According to r²SCAN, the (0001) surface plane of Pt2Cu [P-3m1, #164] has an E_vac − EF of 5.67 eV. According to HSE, TlAlTe2 [I4/mcm, #140] has a computed band gap Eg of 1.01 eV. According to r²SCAN+rVV10, AgGa5Te8 [P-42m, #111] has a heat of formation of -0.35 eV atom⁻¹. At the r²SCAN level, Li5GaGe2O8 [P2_1, #4] shows a bulk modulus B0 of 75 GPa. At the G0W0 with the Bethe-Salpeter equation (from r²SCAN) level, Rb2NaZn2H5C4O14 [P21/c] shows a computed optical energy gap from BSE on top of G0W0 of 5.89 eV, a lowest direct exciton energy (G0W0+BSE) of 5.89 eV and a computed Eb of the optical-gap exciton of 1.88 eV. At the r²SCAN+rVV10 level, Zr3Ti2Ga3 [P63/mcm] (remark: the magnetic order is undecided) shows a net magnetic moment μ of 0.22 μB/atom. According to LDA against the same mixture relaxed again, Ga2Hf5N3 [R-3m, #166] (compare: mixture) has a formation energy with respect to competing phases (LDA) of 22 meV per atom. At the r²SCAN+rVV10 level, NdGaTe2 [P21/m] shows a D_calc of 6.90 g/cm³ and an E_hull (compound itself excluded from the hull) of 23 meV per atom. At the r²SCAN level, NaTiO(BO3) [Pnma] shows a net magnetic moment μ of 0.00 μB/atom. According to r²SCAN, CsCd3Sn2 [C2/m] has a V/N of 31.1 Å3/atom. According to HSE, C6H12O [Pc, #7] has a computed minimum direct energy gap of 7.23 eV. At the r²SCAN level, terbium metaborate [Pbcn, #60] (remark: 4f moments left out) shows a net magnetic moment μ of 0.00 μB/atom. At the the study of a defect (r²SCAN, against HSE06's band edges) level, a H interstitial (H(i)) in beta-silicon nitride [P6_3/m, #176] shows a ΔHf of the defect at EF = E_VBM + Eg/2 in its most favorable growth limit of 2.21 eV. At the r²SCAN+rVV10 level, Zr2Ni2GaSb [I-42d, #122] shows a net magnetic moment μ of 0.00 μB/atom. At the r²SCAN level, Ta3W6Mo [P2_1/m, #11] shows a D_calc of 17.65 g/cm³, an E_hull (compound itself excluded from the hull) of 25 meV per atom, an E_coh of 7.83 eV atom⁻¹ and a total DOS at the Fermi energy of 0.39 per eV per atom. At the the RPA on formation and cohesion (on r²SCAN's orbitals) level, VMoC [P3m1, #156] shows a compound formation energy from RPA total energies of -0.34 eV atom⁻¹.